DFT results

At the r2SCAN with the gap of VASP's r2SCAN, with independent particles level, In2Lu2Te3Se [R-3m, No. 166] (gap: own, wavelength: 365, period: 100, width: 30, height: 150) shows a n_film(365 nm) of 4.19 and a k_film(365 nm) of 2.44.
According to r2SCAN, with independent particles, Ir3LuB [Pm-3m, No. 221] (gap: HSE06, wavelength: 365, period: 100, width: 30, height: 150) has a n_film(365 nm) of 2.91 and a k_film(365 nm) of 2.66.
According to r2SCAN+U, with independent particles, CuAg5O8 [P-1, No. 2] (gap: HSE06, wavelength: 365, period: 100, width: 30, height: 150) has a n_film(365 nm) of 1.95 and a k_film(365 nm) of 2.35.
According to r2SCAN, with independent particles, Sr3AuSi3 [C2/m] (gap: HSE06, wavelength: 365, period: 100, width: 30, height: 150) has a n_film(365 nm) of 2.38 and a k_film(365 nm) of 2.12.
According to r2SCAN+rVV10, with independent particles, W4Ta3GeSi13 [I4mm, No. 107] (gap: HSE06, wavelength: 365, period: 100, width: 27, height: 150) has a n_film(365 nm) of 3.99 and a k_film(365 nm) of 2.49.
According to r2SCAN, with independent particles, ZnY5Sb4 [I4/m, No. 87] (gap: HSE06, wavelength: 365, period: 100, width: 30, height: 150) has a n_film(365 nm) of 2.63 and a k_film(365 nm) of 1.87.
According to r2SCAN+rVV10, with independent particles, Rh2Te5 [P-1, No. 2] (gap: HSE06, wavelength: 365, period: 100, width: 30, height: 150) has a n_film(365 nm) of 2.99 and a k_film(365 nm) of 3.22.
According to r2SCAN+rVV10, with independent particles, Li2MgCdBi2 [P-4m2] (gap: own, wavelength: 365, period: 100, width: 30, height: 150) has a n_film(365 nm) of 4.07 and a k_film(365 nm) of 2.57.